Calculated properties

Crystal & System & Theory & Remark & Result \\
\hline
Rh(111) (clean surface) & surface Rh atom (bonded to 9 Rh, and to Cl of the adsorbate; 0.1 Å above the adsorbate-free surface's top heavy atom; one of 6 alike) beside reacted Cl2 (split into 2 × Cl (on Rh)), coverage = 1.01/nm2 & PBEsol ΔSCF on r2SCAN+rVV10 geometries & other products may be lower & core-level Rh 3d5/2 binding energy (from the Fermi level, calibrated to one measured line) 306.88 eV; core-level Rh 3d5/2 binding-energy shift (relative to the substrate's own line) -0.34 eV \\
oxidation of the Ge–Si bond in the SiGe cluster model Ge(SiH₃)(OH)₂-SiH₃ by ClO⁻ in water & extra explicit H2O: 3, etchant: 1 M, path: alternative to the lowest found, mechanism: one-step oxidation & LC-ωPBE-D3(BJ)/SMD//B3LYP-D4 & this method missed its lab check; ωB97M-V's barriers for Ge and SiGe are far above those from measured etch rates & Gibbs energy barrier at 25 °C (largest rise from the reactants or any minimum reached first) 69.2 kJ/mol \\
peroxide-type STH defect (q = +2) in a-InGaZnO₄ (3 K/ps quench) & on atoms within a few Å of an O site at the top of the valence band, originally bonded to Ga at 1.86 Å, Zn at 2.01 Å, Ga at 2.08 Å, Zn at 2.16 Å & DD-PBE0 & a learned potential made the glass; not checked against measurements, and a related check on crystals missed; a single hole may be bound too weakly; one site in one model; includes a lasting rearrangement of the glass & effective correlation energy U -0.25 eV \\
an adlayer of NiCp on Si-terminated NiSi2(111) & 1.54 nm² cell & RPBE//rev-vdW-DF2 & not checked against measurements; the surface itself rearranges; at best metastable in rev-vdW-DF2 & mean formation energy per adsorbate (5.2 per nm², against Ni(s), CH4(g) and H2(g)) 7.44 eV \\